DFT results

compound  symmetry  system  theory  remark  result
Dy2Pd2Cd  P4/mbm  -  rMS-RPBEl  -  DOS near EF (about ±0.2 eV) 1.625 states/eV per atom; degree of spin polarisation around EF -68.78 %; largest single-site spin moment (m_max) 4.550 μ_B
CuFeO3 (0001) surface  R-3  9.1 Å film  r²SCAN  not the ground state  surface energy σ 0.58 J m⁻²
CuNi4Ta  F-43m  Pd replacing Ni, 1 in 16  AM05  -  DOS near EF (about ±0.4 eV) 0.714 states/eV per atom
Ag3Pt2  R-3m  Zn replacing Ag (next to 6 Ag and 6 Pt), 1 in 21  MACE-MPA-0 (machine-learned potential)  -  substitution energy E_sub -0.71 eV
Ni5TiSi  P4/mmm  Co replacing Ni (12-fold site), 1 in 20  LDA  doubtful: it includes the strain energy of another functional's geometry  substitution energy E_sub 0.04 eV
CrAgSrTe3 (010) surface  P2_1/m  8.4 Å film  PBEsol  -  total magnetic moment per atom 0.50 μB/atom
delta-Ni2Al3  -  Pt replacing Ni, 1 in 12  r²SCAN  -  substitution energy E_sub -0.94 eV
Cs3Cl2Br  P-3m1  -  PET-OMat-S+D3(BJ) (machine-learned potential)  -  volume 44.3 Å³/atom
Zn2AgPt2 (100) surface  P4/mbm  7.3 Å film  r2SCAN+SOC  -  surface energy σ 1.65 J m⁻²
In7P3AsSb3  Cm  neutral vacant In site (site 5 of 7), 42-atom cell, from the pure elements  PET-OMat-S (machine-learned potential)  -  energy of formation 1.56 eV
Pd4Ba2SbS7  Cm  close pair  r2SCAN+D3(BJ)-ATM  doubtful: the reference from which the result counts may be unsound  pairwise interaction energy ΔE_int (positive = repulsive) -0.974 eV
Nb2RbCsN4  F-43m  -  LDA  -  volume 20.8 Å³/atom
Ir4RuW5  P4/mmm  -  r2SCAN+D3(BJ)-ATM+SOC  -  theoretical bandgap energy 0.00 eV
Al3Zn3Ta2  Pmmm  neutral vacant Zn site (next to 4 Al, 4 Ta and 4 Zn), 32-atom cell  r²SCAN  -  DOS near EF (about ±0.4 eV) 0.276 states/eV per atom
Sn6B3O9Br2Cl  R3  -  DD-r2SCANH  -  theoretical bandgap energy 4.06 eV
LaAg3In2  P63/mmc  -  PBEsol  -  bulk modulus K 79 GPa